Simulation summary

* VMoSn3Te10 (space group Cm, monoclinic): HSE (remark: doubtful: it includes the strain energy of another functional's geometry) energy of mixing from V2Sn3Te10 and Mo2Sn3Te10 in the C2/m structure -7.646 meV/atom